When the point defect V_Al in theta-alumina (charge -2, spin 1/2, on the Al site with 4 O at a mean 1.77 Å, about Cs symmetry, nucleus: Al with 6 O at 1.85 to 2.02 Å, 1.9 Å from the atom with the most spin, mean of 2 alike) is calculated with DFT-HSE06 (remark: the isotropic part lacks core polarization), the aluminum-27 A-tensor principal value closest to zero is -21.9 MHz, the ²⁷Al principal hyperfine constant A_ii (middle in magnitude) is -25.4 MHz and the ²⁷Al principal hyperfine constant A_ii (largest in magnitude) is -25.6 MHz. When the point defect N_Al in wurtzite aluminum nitride (charge -1, spin 1/2, about Cs symmetry, nucleus: Al with 4 N at 1.85 to 1.92 Å, 2.98 Å from the atom with the most spin, mean of 2 alike) is calculated with DFT-HSE06 (remark: the isotropic part lacks core polarization), the aluminum-27 A-tensor principal value closest to zero is -2.90 MHz, the ²⁷Al principal hyperfine constant A_ii (middle in magnitude) is -4.68 MHz and the ²⁷Al principal hyperfine constant A_ii (largest in magnitude) is -5.12 MHz.